Calculated properties

rev-vdW-DF2//r2SCAN+rVV10 predicts that the reaction MoCl5 → MoCl4* + Cl* at a full inhibitor layer of isopropanol (bound by iPrOH + OH* → C3H7O* + H2O; 3.6 per nm²), less one molecule per cell, on amorphous Al2O3 with 7.2 OH per nm² (1.11 nm² cell) (remark: not checked against measurements; from a constrained structure, not a true saddle; one patch of a glass that a learned potential made; other bonds change too; the slab has a lower form) has a saddle-point energy relative to the isolated reactants of -1.04 eV and an ETS(inhibited) − ETS(uninhibited), each at its best site of 0.37 eV. HSE06-D3(BJ)//r2SCAN+rVV10 predicts that the reaction O-H* + HfCl4 → O-HfCl3* + HCl at a full inhibitor layer of butylphosphonic acid (bound by BuPO3H2 + OH* → PC4H10O3* + H2O; 3.4 per nm²) on a-SiO2 with a surface OH coverage of 4.1 per nm² (surface cell area 1.45 nm²) (remark: not checked against measurements; an unconfirmed saddle; one patch of a glass that a learned potential made; the slab has a lower form) has a saddle-point energy relative to the isolated reactants of 0.54 eV, a reaction barrier from the adsorbed state of 2.56 eV and an ETS(inhibited) − ETS(uninhibited), each at its best site of 1.27 eV. optB88-vdW//r2SCAN+rVV10 gives the reaction N-H* + HfCl4 → N-HfCl3* + HCl at a full inhibitor layer of 1,2,4-triazole (bound by triazole + NH2* → C2H2N3* + NH3; 3.4 per nm²), less one molecule per cell, on amorphous Si3N4 with 4.3 NH2 and 4.3 NH per nm² (1.16 nm² cell) (remark: not checked against measurements; an unconfirmed saddle; its edge-sharing tetrahedra may be unusually reactive; one patch of a glass that a learned potential made; the slab has a lower form) a saddle-point energy relative to the isolated reactants of 0.28 eV, a reaction barrier from the adsorbed state of 2.30 eV and an ETS(inhibited) − ETS(uninhibited), each at its best site of 1.51 eV. r2SCAN+rVV10 gives the reaction HfCl4 → HfCl3* + Cl* at a full inhibitor layer of 2,2,6,6-tetramethyl-3,5-heptanedione (enol) (bound by Hthd → C11H19O2* + ½ H2; 1.3 per nm²), less one molecule per cell, on Cu(111) (clean surface) (surface cell area 1.48 nm²) (remark: not checked against measurements) a saddle-point energy relative to the isolated reactants of -1.38 eV, a reaction barrier from the adsorbed state of 0.13 eV, an ETS(inhibited) − ETS(uninhibited), each at its best site of -0.27 eV and a ΔE_rxn (separated reactants → adsorbed products) of -1.49 eV. rev-vdW-DF2//r2SCAN+rVV10 predicts that the reaction O-H* + HfCp2Me2 → O-Hf(C5H5)Me2* + CpH (HfCp2Me2 = bis(cyclopentadienyl)dimethylhafnium) at a full inhibitor layer of (dimethylamino)trimethylsilane (bound by SiMe3(NMe2) + H* → SiC3H9* + C2H7N; 2.5 per nm²), less one molecule per cell, on a-HfO2 with a surface OH coverage of 6.7 per nm² (surface cell area 1.19 nm²) (remark: not checked against measurements; from a constrained structure, not a true saddle; one patch of a glass that a learned potential made) has a saddle-point energy relative to the isolated reactants of 1.47 eV, a reaction barrier from the adsorbed state of 2.34 eV and an ETS(inhibited) − ETS(uninhibited), each at its best site of 1.24 eV. optB88-vdW//r2SCAN+rVV10 predicts that the reaction HfCp(NMe2)3 → Hf(C5H5)(NMe2)2* + NMe2* (HfCp(NMe2)3 = (cyclopentadienyl)tris(dimethylamido)hafnium) at a full inhibitor layer of CF3COOH (bound by CF3COOH → C2O2F3* + ½ H2; 6.3 per nm²), less one molecule per cell, on bare Ru(0001) (1.57 nm² cell) (remark: not checked against measurements; an unconfirmed saddle; the inhibitors move aside, over an unknown barrier) has a saddle-point energy relative to the isolated reactants of 0.96 eV and an ETS(inhibited) − ETS(uninhibited), each at its best site of 2.66 eV. r2SCAN+rVV10 gives the reaction Ru(EtCp)2 → C14H17Ru* + H* (by C-H scission; Ru(EtCp)2 = bis(ethylcyclopentadienyl)ruthenium) at a full inhibitor layer of pyridine (bound by pyridine → C5H4N* + ½ H2; 4.7 per nm²) on W(110) (clean surface) (surface cell area 1.48 nm²) (remark: not checked against measurements; the inhibitors move aside, over an unknown barrier) a saddle-point energy relative to the isolated reactants of 1.47 eV, a reaction barrier from the adsorbed state of 2.24 eV, an ETS(inhibited) − ETS(uninhibited), each at its best site of 5.50 eV and a ΔE_rxn (separated reactants → adsorbed products) of 0.66 eV. r2SCAN+rVV10 gives the reaction [C5H7O2]* + Mo(MeCp)(CO)2(NO) → [C5H7O2]Mo(MeCp)(CO)(NO)* + CO (Mo(MeCp)(CO)2(NO) = dicarbonyl(methylcyclopentadienyl)(nitrosyl)molybdenum) at a full inhibitor layer of acetylacetone (enol) (bound by Hacac → C5H7O2* + ½ H2; 3.4 per nm²) on clean TiN (100) facet (surface cell area 1.78 nm²) (remark: not checked against measurements; from a constrained structure, not a true saddle) a saddle-point energy relative to the isolated reactants of 3.25 eV.